Simulation summary

| compound | case | functional | remark | result |
|---|---|---|---|---|
| gas-phase dissociative electron attachment e⁻ + Hf(NiPr2)(OMe)3 → Hf(OMe)3 + NiPr2⁻ | - | ωB97M-V//ωB97X-D3(BJ) | not checked against measurements | thermochemical threshold energy at 0 K 3.29 eV |
| bare (101̄0) facet of AlN | band of the symmetric N-C stretch of CH3 bonded to N (the lower in wavenumber of 2 such; one mode per cell) at the reacting site after the step Hf(NMe2)4 → Hf(NMe2)3* + NMe2*, lateral cell size 0.9 nm² | PBEsol | the product may have lower forms | mean length of the stretching bonds 1.471 Å |